Computed values

crystal	space group	case	functional	result
LiNa2Sb	P6_3/mmc, No. 194	start: r²SCAN	GW (G₀W₀@r2SCAN)	calculated band-gap energy 1.87 eV
ZnC2O4·2H2O	C2/c, No. 15	-	r2SCAN	bulk modulus 30 GPa
Al7Ga4Sc3	P4/mmm, No. 123	-	r2SCAN	E_f -0.39 eV atom⁻¹
Al2S2Te	I4_1md, No. 109	(110) facet	r2SCAN+rVV10	surface energy γ 0.69 J m⁻²
O10Rb2Ti3Y2	P2_1/c, No. 14	-	r2SCAN	calculated density 4.82 g cm⁻³; energy above the convex hull of competing phases 10 meV atom⁻¹; cohesive energy 6.36 eV atom⁻¹
La3Mg4Se12Te4Y5	Pm, No. 6	-	HSE06	E_f -1.83 eV atom⁻¹
Ge2Pd13	P-1, No. 2	-	r2SCAN	shear modulus 33 GPa; modulus of elasticity 94 GPa
C2HfN10Sc6	C2/m, No. 12	-	r2SCAN	shear modulus 62 GPa; modulus of elasticity 163 GPa
I8In2Pd	C2/m, No. 12	(021) facet	r2SCAN+rVV10	surface energy γ 0.13 J m⁻²
O6Si2Ti	C2, No. 5	-	HSE06	net spin moment 0.00 Bohr magnetons per atom
Cs2HfS3	Cmcm, No. 63	-	r2SCAN+rVV10	E_f -1.78 eV atom⁻¹
O6SrTa2	P-31m, No. 162	-	HSE06	high-frequency relative permittivity 3.55; lowest zone-center optical phonon frequency 22 cm-1; ω_max(Γ) with LO–TO splitting 781 cm-1
V3Re4Al	I4/mmm	(104) surface	r2SCAN	work function Φ 4.43 eV
O6ThZr2	C2/m, No. 12	(10-1) facet, against: GaN	band alignment (HSE06, as a correction to r2SCAN)	HSE06 conduction band offset relative to GaN 1.68 eV; HSE06 hole injection barrier from GaN 1.29 eV; HSE06 barrier min(Φe, Φh) for injection from GaN at the most stable surface 1.29 eV
Hf4ReOs3	Im-3m	interstitial O	r2SCAN	binding energy (BE) of one additional O atom 1.91 eV; excess volume of the cell with one added O atom over the pristine cell 8.6 Å3; net cell magnetic moment change ΔM for one added O atom 0.00 μB
AlAu2Ti	Fm-3m, No. 225	(331) facet	r2SCAN	work function Φ 4.55 eV